Computed values

[MACE-MPA-0 (machine-learned potential)] Sn3SeTe2 (P-3m1), N substituting for Se, 1 in 4: energy of substitution = 2.3 eV
[SevenNet-l3i5 (machine-learned potential)] hexagonal Se1 Te1 W1 (No. 186), 2D sheet, layer count 1 (remark: doubtful: it includes the strain energy of another functional's geometry): formation enthalpy = -0.3 eV/atom